r²SCAN predicts that a Mg–C defect pair (Mg_Si–C_Si) in 4H-SiC (P6_3mc, #186) (4H host, defect charge 0, C1 with pseudo-Cs symmetry) (remark: the ground state's spin is unsure) has a shortest C–C bond length at the defect of 1.424 Å and a total spin moment m_spin of 2 μ_B.